Within r2SCAN meta-GGA, LiZr3Fe8 in P-4m2 is found to have a total magnetic moment per atom of 1.21 μ_B/atom. Li6Ca5In4Cl20 in P-3 was studied in HSE06 hybrid DFT, where its theoretical direct band gap equals 4.64 eV. NbSbS2 in P-6m2 was studied in DFT-LDA, where its cell volume per atom equals 20.0 Å³ per atom. Within Boltzmann equation in PET-MAD (on a structure that the potential relaxed and DFT didn't), Hf2ZrGeO8 in I-4 (temperature: 300) is found to have a Λ at κ_cum/κ_L = 0.5 (MLP-based phonon BTE, 300 K) of 11.7 nm. LiCuAl in P-62m was studied in DFT (PBE), where its heat of formation equals -0.18 eV per atom. Within r2SCAN meta-GGA, brownmillerite-type dicalcium aluminate is found to have a total magnetic moment per atom of 0.00 μ_B/atom. Within r2SCAN meta-GGA, Cs2SrHfO4 in Pc is found to have an ε(0) of 7.6. Within DFT (PBE), NaSrHg2Pb2 in P-6m2 is found to have a cell volume per atom of 30.3 Å³ per atom. CsZnSb in P63/mmc was studied in a fit to the RPA's screening (on r2SCAN's bands), where its screening parameter μ equals 1.09 Å⁻¹. Within HSE06 hybrid DFT, GaBr3Cl6 in R-3 is found to have a theoretical direct band gap of 3.39 eV. Within r2SCANh, Ca3AsCl3 in Pm-3m is found to have a cell volume per atom of 27.1 Å³ per atom. Within r2SCAN meta-GGA, Li16In2S7 in I4/mmm (wavelength: 633, thickness: 10) is found to have a color coordinate a* of 14, a b* (yellowness/blueness) of 27, a C* value in CIELAB colour space of 30, an α_sol (flat surface) of 64 %, a visible light transmission (VLT) at 10 nm film thickness of 84 % and a width of the spectral range with hyperbolic behavior of 0.95 eV. Within HSE06 hybrid DFT, BiInSe3 in R3m is found to have a theoretical direct band gap of 1.27 eV. GaGeSe in P-3m1 was studied in r2SCAN+rVV10, where its energy separation to the next band at the valence band maximum equals 0.00 eV, its minimum CB to CB+1 separation ΔE_min around the CBM equals 0.57 eV, its closest approach in energy of the top valence band to the next lower band around the VBM equals 0.00 eV, its energy of the lowest opposite-spin conduction state above the conduction band minimum equals 0.00 eV, its depth of the highest opposite-spin valence state below the valence band maximum equals 0.00 eV and its mean in-plane effective mass of electrons m_e* equals 0.12 m₀. Within r2SCAN meta-GGA, Nb2VSiC in Cmcm is found to have a total magnetic moment per atom of 0.00 μ_B/atom. Within PBEsol, of the electrons alone, at long wavelengths, Sr4As2O in I4/mmm is found to have a n of 2.841 and an optical anisotropy Δn of 0.146. NaCaCu2N2 in P-4m2 was studied in r2SCAN meta-GGA, where its cell volume per atom equals 14.9 Å³ per atom. LiCuAl5 in P4/mmm was studied in r2SCAN, from the optical spectrum, where its ω_p,intra equals 6.88 eV. RbC4N3 in P-1 was studied in r2SCAN meta-GGA, where its total magnetic moment per atom equals 0.00 μ_B/atom. Within r2SCAN meta-GGA, silver(II) oxide in Pm-3m is found to have a calculated density of 7.81 g/cm3, a cohesive energy of 2.77 eV per atom and a D(E_F) of 0.375 per eV per atom. In experiments on AgO (P21/c), the density is 7.4 g/cm³ (pycnometer). Ca2ScNbO6 in R3 was studied in r2SCAN meta-GGA, where its hydrostatic piezoelectric coefficient d_h equals 11.7 pC/N, its algebraically smallest principal piezoelectric strain constant under a polar-axis field equals -3.2 pC/N, its largest shear piezoelectric strain constant equals 19.1 pC/N and its highest piezoelectric coupling k² for thickness-shear vibration equals 10.2 %. Li2TiTeO6 in R3 was studied in r2SCAN meta-GGA, where its heat of formation equals -2.18 eV per atom. KNaB2O4 in R32 was studied in DFT (PBEsol), where its total magnetic moment per atom equals 0.00 μ_B/atom. NaCaSb in Pnma was studied in r2SCAN+rVV10, where its calculated density equals 3.57 g/cm3, its ΔE vs. competing phases equals -33 meV atom⁻¹ and its cohesive energy equals 3.01 eV per atom. Within HSE06 hybrid DFT, LiCrSnSe4 in P2/m is found to have a theoretical energy gap of 1.04 eV. SrPb2Cl6 in P-62m was studied in vdW-DF-cx, where its cell volume per atom equals 24.8 Å³ per atom. KTl2GaF6 in Fm-3m was studied in DD-RSH-CAM with spin-orbit coupling, where its theoretical bandgap difference (lowest direct − fundamental, DD-RSH-CAM) equals 0.00 eV. Within Boltzmann equation in r2SCAN+rVV10, NbS2F2 in P-1 (temperature: 300) is found to have a mean κ_lat at T = 300 K obtained by solving the phonon Boltzmann equation with r2SCAN force constants of 13.49 W/(m K), a 300 K lattice thermal conductivity (LTC) in the lowest-κ direction from r2SCAN Boltzmann transport calculations of 1.95 W/(m K), an anisotropy factor κ_lat(max)/κ_lat(min) at T = 300 K from the BTE with the r2SCAN meta-GGA of 12.03, a r2SCAN BTE mode-averaged phonon linewidth normalized by frequency at 300 K of 1.1 % and an off-diagonal fraction κ_OD/κ_L at 300 K (BTE, r2SCAN) of 1 %. hexagonal lanthanum oxysulfide was studied in Slack's formula on r2SCAN's elastic constants, where its lattice thermal conductivity estimated with the Slack equation at 300 K equals 12.0 W/(m K). In experiments on La2O2S (P-3m1), the thermal conductivity is 0.05 W/(cm K), or 5 W/(m K) (hexagonal, single crystal). Within r2SCAN meta-GGA, Nb2GaC MAX phase in P63/mmc is found to have an electrical resistivity due to phonon scattering at 300 K in the direction of highest conductivity, calculated with r²SCAN of 18.79 μΩ cm. Within r2SCAN+rVV10, LiRaF3 in Pm-3m is found to have a lowest optical phonon frequency at Γ of 143 cm^-1, a highest Γ-point phonon frequency including LO–TO splitting of 476 cm^-1 and a mean polar phonon frequency of 154 cm^-1. Within HSE06 hybrid DFT, KLiCoH5 in Amm2 is found to have a theoretical energy gap of 3.19 eV.